First-principles data

rhombohedral Sr2SbI (R-3m); DFT-HSE06; calculated E_g: 1.72 eV
hexagonal CsNi3S4 (P6/mmm); r2SCAN+rVV10 (remark: the magnetic order is undecided); net spin moment: 0.12 μB/atom
monoclinic KNaIrO4 (C2/c); r2SCAN+rVV10; net spin moment: 0.43 μB/atom
trigonal Mg5Se4I2 (P-3m1); r2SCAN+rVV10; E_form: -1.39 eV atom⁻¹